DFT results

r2SCAN+U gives the manganese gallium iridium oxide MnGaIrO6 (C2/c) a u_rms(Ir) along a at 298 K of 0.052 Å, a u_rms(Ir) along b at 298 K of 0.047 Å, an Ir c-axis RMS displacement at 298 K of 0.061 Å, a u_rms(O) along a at 298 K of 0.071 Å, a u_rms(O) along b at 298 K of 0.068 Å and an O c-axis RMS displacement at 298 K of 0.078 Å.

r2SCAN+rVV10 gives Ba6SbP3 (P21/m) a u_rms(P) along a at 298 K of 0.137 Å, a u_rms(P) along b at 298 K of 0.128 Å and a P c-axis RMS displacement at 298 K of 0.131 Å.

DFT-r2SCAN gives the sodium cadmium vanadium oxide NaCdVO4 (Cmcm) a u_rms(Na) along a at 298 K of 0.219 Å, a u_rms(Na) along b at 298 K of 0.120 Å, a Na c-axis RMS displacement at 298 K of 0.111 Å, a u_rms(Cd) along a at 298 K of 0.105 Å, a u_rms(Cd) along b at 298 K of 0.089 Å and a Cd c-axis RMS displacement at 298 K of 0.083 Å.

DFT-r2SCAN gives the cadmium tin fluoride CdSnF6 (R-3) a Cd c-axis RMS displacement at 298 K of 0.111 Å, a square root of the mean-square displacement (MSD) of Cd along an axis normal to c at 298 K of 0.129 Å, a Sn c-axis RMS displacement at 298 K of 0.100 Å, a square root of the mean-square displacement (MSD) of Sn along an axis normal to c at 298 K of 0.116 Å, a F c-axis RMS displacement at 298 K of 0.152 Å and a square root of the mean-square displacement (MSD) of F along an axis normal to c at 298 K of 0.152 Å.

r2SCAN+rVV10 gives Rb2TeSe2 (Cmc21) a u_rms(Rb) along a at 298 K of 0.176 Å, a u_rms(Rb) along b at 298 K of 0.146 Å, a Rb c-axis RMS displacement at 298 K of 0.151 Å, a u_rms(Te) along a at 298 K of 0.144 Å, a u_rms(Te) along b at 298 K of 0.127 Å and a Te c-axis RMS displacement at 298 K of 0.134 Å.

r2SCAN+rVV10 gives CaBi2Se4 (R-3m) a Ca c-axis RMS displacement at 298 K of 0.110 Å, a square root of the mean-square displacement (MSD) of Ca along an axis normal to c at 298 K of 0.101 Å, a Bi c-axis RMS displacement at 298 K of 0.120 Å, a square root of the mean-square displacement (MSD) of Bi along an axis normal to c at 298 K of 0.105 Å, a Se c-axis RMS displacement at 298 K of 0.107 Å and a square root of the mean-square displacement (MSD) of Se along an axis normal to c at 298 K of 0.105 Å.

DFT-r2SCAN predicts that the lithium holmium oxide LiHoO2 (P21/c) has a u_rms(Li) along a at 298 K of 0.149 Å, a u_rms(Li) along b at 298 K of 0.102 Å, a Li c-axis RMS displacement at 298 K of 0.171 Å, a u_rms(Ho) along a at 298 K of 0.066 Å, a u_rms(Ho) along b at 298 K of 0.065 Å and a Ho c-axis RMS displacement at 298 K of 0.066 Å.

DFT-r2SCAN gives AgIn(SeO4)2 (C2/m) a u_rms(Ag) along a at 298 K of 0.156 Å, a u_rms(Ag) along b at 298 K of 0.200 Å, an Ag c-axis RMS displacement at 298 K of 0.118 Å, a u_rms(In) along a at 298 K of 0.100 Å, a u_rms(In) along b at 298 K of 0.092 Å and an In c-axis RMS displacement at 298 K of 0.107 Å.